GW (G0W0 from r2SCAN) predicts that Ag2CdSiTeSe3 (space group Cm) (start: r²SCAN) has a calculated band-gap energy of 1.35 eV.
DFT-r2SCAN gives Ti3InO (space group Cmcm) (without spin polarization) a D_calc of 6.13 g/cc, an energy of cohesion of 5.13 eV/atom and a DOS(E_F) of 0.529 per eV per atom.
DFT-r2SCAN predicts that a (11-26)-oriented SrCu2Ga surface (space group R-3m) has an E_vac − E_F of 3.25 eV.
As measured, VC (Fm-3m) has a density of 5.77 g/cm³ (face-centred cubic) and a cohesive energy of 6.865 eV per atom (NaCl-type). DFT-r2SCAN gives cubic vanadium carbide a D_calc of 5.87 g/cc, a signed distance to the hull of all other phases (positive above) of 73 meV atom⁻¹, an energy of cohesion of 6.67 eV/atom and a DOS(E_F) of 0.54 per eV per atom.
the Wannier-Mott model (on r2SCAN's masses and permittivity) predicts that HgCd3Se4 (space group P-43m) (remark: by the Wannier-Mott model) has a calculated exciton binding energy included in the optical gap of 0.01 eV.
DFT-r2SCAN predicts that NaBa4Al2B8O18Cl3 (space group P42nm) has a shear modulus G of 37 GPa and an E of 93 GPa.
derived from a search for surface states (r2SCAN) gives lutetium stannate (space group Fd-3m) (remark: may differ on a face or cut of like energy; a learned potential puts a cut that couldn't be used 0.33 J/m² lower) a surface-to-bulk band gap ratio (semilocal DFT) of 18 %.
DFT-HSE06 gives HgZrS2 (space group P-1) a calculated band-gap energy of 0.00 eV.